{"formula": "BePRb", "sg": "No. 63", "xc": "hybrid DFT (HSE06)", "calculated minimum direct band gap [eV]": 2.03}
{"formula": "AgH2Zr2", "sg": "No. 139", "xc": "r2SCAN+D3", "mean atomic volume [Å³ per atom]": 13.4}
{"formula": "B6CrW2", "sg": "No. 191", "xc": "DFT (r2SCAN)", "mean atomic volume [Å³ per atom]": 8.5}
{"formula": "AcPtGe", "sg": "P63/mmc", "xc": "DFT (r2SCAN)", "ρ_calc [g/cm3]": 11.07, "signed distance to the hull of all other phases (positive above) [meV atom⁻¹]": 30, "E_coh [eV per atom]": 5.50, "DOS at EF [per eV per atom]": 0.93}
{"formula": "BaNiS2", "sg": "No. 129", "xc": "DFT (PBE)", "ρ_calc [g/cm3]": 4.95, "signed distance to the hull of all other phases (positive above) [meV atom⁻¹]": 29, "E_coh [eV per atom]": 4.42, "DOS at EF [per eV per atom]": 0.35, "experiment": "density = 4.93 g/cm³ (tetragonal, single crystal, from cell volume, X-ray)"}
{"formula": "barium titanium selenide", "sg": "No. 186", "xc": "DFT (r2SCAN)", "ΔHf [eV per atom]": -1.75}
{"formula": "PdRb2Te2", "sg": "No. 71", "xc": "DFT (r2SCAN)", "ρ_calc [g/cm3]": 4.97, "signed distance to the hull of all other phases (positive above) [meV atom⁻¹]": -26, "E_coh [eV per atom]": 2.98}
{"formula": "Mo2Ni3O11Te", "sg": "No. 12", "xc": "r2SCAN+U", "ΔHf [eV per atom]": -1.60}
{"formula": "O6RaSrTh2", "sg": "No. 31", "xc": "DFT (r2SCAN)", "magnetic moment per atom [μB per atom]": 0.00}
{"formula": "CdN2Si", "sg": "No. 122", "xc": "HSEsol", "calculated minimum direct band gap [eV]": 3.67, "ρ_calc [g/cm3]": 6.09, "signed distance to the hull of all other phases (positive above) [meV atom⁻¹]": 54}
{"formula": "CoH3Lu", "sg": "No. 63", "xc": "DFT (r2SCAN)", "ΔHf [eV per atom]": -0.53}
{"formula": "In3Ir2Sr", "sg": "No. 191", "xc": "DFT (r2SCAN)", "ρ_calc [g/cm3]": 10.02, "signed distance to the hull of all other phases (positive above) [meV atom⁻¹]": 143, "E_coh [eV per atom]": 4.15, "DOS at EF [per eV per atom]": 0.53}
{"formula": "Mn6Na5P2Sb4", "sg": "No. 139", "xc": "DFT (PBE)", "mean atomic volume [Å³ per atom]": 21.9}
{"formula": "HoPtSb", "sg": "F-43m", "xc": "DFT (PBE)", "mean atomic volume [Å³ per atom]": 23.9}
{"formula": "antifluorite Li2Te", "sg": "Fm-3m", "xc": "PBEsol's harmonic phonons, and in part a learned potential's expansion of a structure that it relaxed and DFT didn't", "zero-point vibrational correction to Eg [meV]": -112, "band gap renormalization at 300 K relative to the static lattice [meV]": -168, "dE_g/dT near 300 K [meV/K]": -0.339}
{"formula": "Se4Sr2Th", "sg": "No. 65", "xc": "HSEsol", "calculated minimum direct band gap [eV]": 3.15, "ρ_calc [g/cm3]": 5.09, "signed distance to the hull of all other phases (positive above) [meV atom⁻¹]": 62}
{"formula": "AlCrCu2O4", "sg": "No. 166", "xc": "r2SCAN+U", "magnetic moment per atom [μB per atom]": 0.00}
{"formula": "GeNiTe", "sg": "No. 7", "case": "no spin", "xc": "DFT (r2SCAN)", "ΔHf [eV per atom]": -0.15}
{"formula": "MnWO4", "sg": "I41/a", "xc": "r2SCAN+U", "ρ_calc [g/cm3]": 7.25, "signed distance to the hull of all other phases (positive above) [meV atom⁻¹]": 78, "experiment": "MnWO4 (huebnerite, P2/c): density = 7.1 g/cm³"}
{"formula": "B2LiOs5Ta2", "sg": "No. 127", "xc": "DFT (PBE)", "ρ_calc [g/cm3]": 17.34, "signed distance to the hull of all other phases (positive above) [meV atom⁻¹]": 90, "E_coh [eV per atom]": 7.48, "DOS at EF [per eV per atom]": 0.55}
{"formula": "ordered Cs0.6Li0.4Cl", "sg": "No. 115", "xc": "DFT (r2SCAN)", "magnetic moment per atom [μB per atom]": 0.00}
{"formula": "K4Mn3H2S6", "sg": "C2", "xc": "DFT (r2SCAN)", "largest atomic magnetic moment [μB]": 4.08, "magnetization [T]": 0.18, "energetic preference for ferromagnetism over the lowest-lying alternative ordering [meV per magnetic atom]": -385}
{"formula": "dicobalt boride", "sg": "No. 70", "xc": "DFT (r2SCAN)", "magnetic moment per atom [μB per atom]": 0.92, "experiment": "Co2B (Al2Cu type, I4/mcm): saturation moment per atom = 0.507 μB (bulk magnetic measurements)"}
{"formula": "ordered NiSn0.2Ge0.2Si0.6", "sg": "No. 36", "xc": "DFT (r2SCAN)", "ρ_calc [g/cm3]": 7.10, "E_coh [eV per atom]": 4.79, "DOS at EF [per eV per atom]": 0.27}